At the HISS level, interstitial O near the interface of amorphous HfO2 on amorphous SiO2 (4.0 Å into the amorphous SiO2 from interface 1, bonded to 2 O at charge +2, bonded to 3 Hf at charge -2) (remark: one site in one model; the defect moves or rebonds away from this site; its depth differs with its charge; the same calculation in HSE06 missed its lab check) shows a (+1/0) charge transition level above the a-HfO₂ VBM of 1.66 eV.